SG4 run on PtAg15 [P-6m2], neutral Ag vacancy (site 4 of 5), 32-atom cell finished: density of states within about 0.4 eV of the Fermi energy = 0.305 states/eV per atom